Computed values

bare amorphous Al₂O₃ surface, full inhibitor layer of aniline (bound by aniline → C6H6N* + H*), 1.11 nm² slab cell, inhibitor loading 2.7 molecules/nm² by r2SCAN+rVV10 (remark: one patch of a glass that a learned potential made) => mean interatomic distance of the N-Al bonds to the surface 1.94 Å, mean charge of a molecule's largest adsorbed fragment from Bader analysis -0.81 e, change in surface dipole moment per simulation cell from the uninhibited surface (positive when its positive end faces outward) 0.76 e Å